Simulation summary

AgHg2Cu3 (P-3m1) / GGA-PBEsol / single-crystal elastic constant C33: 206.9 GPa / single-crystal elastic constant C44: 24.42 GPa / Poisson's ratio (Voigt–Reuss–Hill average): 0.401 / longitudinal sound velocity v$_{l}$ (polycrystalline): 3.562 km/s / speed of sound (shear waves, polycrystal): 1.450 km/s / Debye temperature from elastic constants: 197.7 K
tetragonal Mg$_{2}$Rh$_{4}$AlSi (P4/mmm, #123) / GGA-PBEsol / single-crystal elastic constant C33: 322.1 GPa / single-crystal elastic constant C44: 95.17 GPa / Poisson's ratio (Voigt–Reuss–Hill average): 0.272 / longitudinal sound velocity v$_{l}$ (polycrystalline): 6.308 km/s / speed of sound (shear waves, polycrystal): 3.528 km/s / Debye temperature from elastic constants: 492.8 K
rhombohedral RbCu$_{4}$P$_{3}$ (R-3m, #166) / GGA-PBEsol / single-crystal elastic constant C33: 123.4 GPa / single-crystal elastic constant C44: 28.87 GPa / Poisson's ratio (Voigt–Reuss–Hill average): 0.317 / longitudinal sound velocity v$_{l}$ (polycrystalline): 4.593 km/s / speed of sound (shear waves, polycrystal): 2.379 km/s / Debye temperature from elastic constants: 306.0 K
CsInRuH6 (P312) / HSE / single-crystal elastic constant C33: 58.28 GPa / single-crystal elastic constant C44: 4.09 GPa / Poisson's ratio (Voigt–Reuss–Hill average): 0.350